Computed values

Crystal, Case, Method, Remark, Result
the gas-phase reaction SiCl4(NHMe2) → SiCl4 + HNMe2, -, ωB97M(2)//PBE0-D3(BJ), not checked against measurements, bond dissociation enthalpy at 298 K 19.9 kJ mol⁻¹
gas-phase reaction In(tBu)Cl2 → InCl2 + tBu, -, ωB97M(2)//PBE0-D3(BJ), not checked against measurements, bond dissociation enthalpy at 298 K 227.5 kJ mol⁻¹
the gas-phase reaction ZnCl(NEtMe) → ZnCl + NEtMe, -, r2SCAN-D4//PBE0-D3(BJ), not checked against measurements, bond dissociation enthalpy at 298 K 262.6 kJ mol⁻¹
gas-phase reaction Zr(CH2Ph)Cl3 → ZrCl3 + CH2Ph, -, ωB97M(2)//PBE0-D3(BJ), not checked against measurements, bond dissociation enthalpy at 298 K 268.2 kJ mol⁻¹
gas-phase reaction Sn(nacnac)2 → Sn(nacnac) + nacnac, "nacnac: N,N'-dimethyl-2,4-pentanediiminato", ωB97M-V//PBE0-D3(BJ), not checked against measurements, "bond dissociation enthalpy at 298 K 298.2 kJ mol⁻¹; ΔG (298 K, 1 bar) 225 kJ mol⁻¹; ΔG (500 K, 1 bar) 176 kJ mol⁻¹; ΔG (700 K, 1 bar) 129 kJ mol⁻¹"
gas-phase reaction NbCl2 → NbCl + Cl, -, ωB97M(2)//PBE0-D3(BJ), not checked against measurements, bond dissociation enthalpy at 298 K 501.7 kJ mol⁻¹
gas-phase reaction BCl2(NMe2) → BCl(NMe2) + Cl, -, r2SCAN-D4//PBE0-D3(BJ), not checked against measurements, bond dissociation enthalpy at 298 K 485.9 kJ mol⁻¹
the gas-phase reaction BiCl2(OiPr) → BiCl2 + OiPr, -, ωB97M(2)//PBE0-D3(BJ), not checked against measurements, bond dissociation enthalpy at 298 K 272.2 kJ mol⁻¹
gas-phase reaction GaCl2 → GaCl + Cl, -, ωB97M(2)//PBE0-D3(BJ), not checked against measurements, bond dissociation enthalpy at 298 K 193.1 kJ mol⁻¹
gas-phase reaction SnCl2(OiPr)2 → SnCl(OiPr)2 + Cl, -, ωB97M(2)//PBE0-D3(BJ), -, bond dissociation enthalpy at 298 K 365.3 kJ mol⁻¹
gas-phase reaction BH2(iPr) → BH2 + iPr, -, ωB97M(2)//PBE0-D3(BJ), not checked against measurements, bond dissociation enthalpy at 298 K 417.0 kJ mol⁻¹
gas-phase reaction Ta(SiH3)F4 → TaF4 + SiH3, -, ωB97M-V//PBE0-D3(BJ), not checked against measurements, "bond dissociation enthalpy at 298 K 223.5 kJ mol⁻¹; ΔG (298 K, 1 bar) 175 kJ mol⁻¹; ΔG (500 K, 1 bar) 142 kJ mol⁻¹; ΔG (700 K, 1 bar) 109 kJ mol⁻¹"